DFT results

When Si: silicon with 1 C and 2 H added, structure 332b19 is calculated with DFT-r2SCAN, the total energy change from the initial state is -0.32 eV.